Computed values

Task: estimate the PBE result for rhombohedral AlInZnS4 (R3m).
Answer: elastic constant C13 50.42 GPa, elastic constant C33 126.1 GPa, elastic constant C44 30.93 GPa, Poisson's ratio (Hill average) 0.338, longitudinal speed of sound in a polycrystal 5.410 km/s and transverse speed of sound in a polycrystal 2.680 km/s

Q: What does PBEsol give for ScInN2 (R-3m)?
A: The elastic constant C13 is 106.5 GPa, the elastic constant C33 is 363.9 GPa and the elastic constant C44 is 88.43 GPa.